Simulation summary

compound  system  theory  remark  Si 2p3/2 binding energy (referenced to the vacuum level of the adsorbate-free surface, calibrated to one measured line) [eV]  Si 2p3/2 BE shift from the substrate signal [eV]
Si(100)-(2×1):H,NH₂ with one of each on every dimer and all NH₂ along the same edge of the row  surface Si atom (bonded to H and Si, and to 2 O of the adsorbate; 0.8 Å below the adsorbate-free surface's top heavy atom) beside reacted RuO4 (split into ORu (on Si) and 3 × O (on Si)), adsorbed at a surface density of 0.85 × 10¹⁴ per cm²  HSE06 ΔSCF on r2SCAN+rVV10 geometries  its lab check passed, but had no case like this; other products may be lower  105.03  1.67